{"compound": "orthorhombic In4GaB2P7", "space_group": "Imm2, no. 44", "method": "DFT-HSE06", "calculated band gap [eV]": 0.98}
{"compound": "Cs2SiH6", "space_group": "Fm-3m", "system": "+2% uniaxial strain along [001]", "method": "MS2", "volume [Å³ per atom]": 17.0}
{"compound": "rhombohedral MgTi2Pt4Zn", "space_group": "R-3m, no. 166", "method": "r2SCAN+SOC", "volume [Å³ per atom]": 15.2}
{"compound": "Ca4Ga3Ge", "space_group": "Pmm2", "method": "SevenNet-0 (machine-learned potential)", "volume [Å³ per atom]": 26.3}